We ran LDA on a two-dimensional crystal of PbPTe3 and found that its valence band maximum below the vacuum level is 5.45 eV.